formula, system, theory, Mo-O bond length in the transition state (breaking bond) [Å], "imaginary frequency of the transition state (magnitude, rigid slab) [cm^-1]", total net Bader charge of the adsorbed species in the TS geometry [e], ΔE_ZPE‡ for the forward reaction [eV]
MoOF₄* → MoF₄* + O* on Mo(110) precovered with 3.6 C₂H₅/nm², slab cell with a surface area of 1.12 nm², rev-vdW-DF2, 2.43, 143, -2.23, -0.02